Simulation summary

## formation of N(CH3)2* and NH2* from (CH3)2NNH2* on rhodium (111) precovered with PF3 at an areal density of 3.0 × 10¹⁴ cm⁻², 1.01 nm² cell
harmonic transition-state theory on rev-vdW-DF2 results
remark: this method missed its lab check on clean surfaces' barriers; the layer rearranges into a higher form than its reference, and a lower one may exist; any barrier to entering the layer is left out; may be too fast, as any rise to the separated fragments isn't counted
log10 of the reaction probability per collision from the gas (300 °C, if the layer doesn't block it): 0.0

## H elimination from adsorbed Si3H8 to adsorbed SiH3SiHSiH3 on Si-terminated RhSi(011) (MnP-type, lattice axes b < a < c) carrying 10.1 F/nm², 1.58 nm² cell
harmonic transition-state theory on RPBE//rev-vdW-DF2 results
remark: the layer has a lower arrangement that the search missed; the surface itself rearranges; counts from the reactant's rearranged layer; the top may be too high, as its layer is in a higher form than the reactant's; may include a further rebuilding of the surface; any barrier to entering the layer is left out; DFT didn't follow the whole path
log10 of the reaction probability per collision from the gas (300 °C, if the layer doesn't block it): -13.2

## CH3OH(ads) → CH2OH(ads) + H(ads) on acetylacetonate-covered Ir(111) (1.9 ligands/nm²), 1.61 nm² cell, acac: acetylacetonate
harmonic transition-state theory on RPBE//rev-vdW-DF2 results
remark: any barrier to entering the layer is left out
log10 of the reaction probability per collision from the gas (300 °C, if the layer doesn't block it): -9.3

## (CH3)3CN ligand loss, Mo((CH3)3CN)2(N(CH3)2)2(ads) → Mo((CH3)3CN)(N(CH3)2)2(ads) + (CH3)3CN(ads), on Mo(110) with 14.3 Al atoms/nm² preadsorbed, 1.75 nm² cell
harmonic transition-state theory on RPBE//rev-vdW-DF2 results
remark: the saddle has no imaginary mode on a rigid slab; may be too fast, as any rise to the separated fragments isn't counted
log10 of the reaction probability per collision from the gas (300 °C): -28.2